First-principles data

Formula  Symmetry  Functional  Computed band gap [eV]
Ga4P2AsSb  Pmm2  HSE06  1.11